Calculated properties

crystal & space group & system & functional & remark & result \\
\hline
NH$_2$ dissociation to NH + H on Ru(10$\bar{1}$5) with 8.9 preadsorbed NH per nm² & - & cell cross-section 1.35 nm^2 & harmonic transition-state theory on r2SCAN+rVV10//rev-vdW-DF2 & the same calculation in rev-vdW-DF2 missed its lab check on clean surfaces' barriers & log10 of the forward rate constant in s⁻¹ at 200 °C -1.1; log10 of the forward rate constant in s⁻¹ at 300 °C 1.5; log10 of the forward rate constant in s⁻¹ at 400 °C 3.4 \\
SiBr$_3$N(CH$_3$)$_2$ on (131)-oriented C54 TiSi$_2$ with a mixed Si/Ti terminating layer (crystal axes chosen so that a < b < c) & - & - & optB88-vdW//rev-vdW-DF2 & the same calculation in rev-vdW-DF2 missed its lab check; some starts fell apart, so it may be short-lived & adsorption energy, with more negative values meaning stronger binding -1.49 eV; formation energy, gas references CH$_4$, NH$_3$, SiH$_4$, HBr and H$_2$ -2.56 eV \\
Al$_7$InN$_8$ & Cm & Ba$_{\mathrm{In}}$, atomically ordered alloy & r2SCAN with HSE06 band edges + a polaron self-interaction correction & such peaks were too low in GaN; this method missed its lab check on levels & E$_{em}$ (radiative e⁻ capture, initial charge 0) 1.79 eV \\
Mg_6 on bare Si(100)-p(2×2) with tilted (buckled) dimers & - & unreacted adsorbed state & r2SCAN+rVV10 & this method missed its lab check; may include a change of the surface itself; an atom lies within the surface & total energy difference, heaped or upright configuration minus flat-lying configuration 1.03 eV \\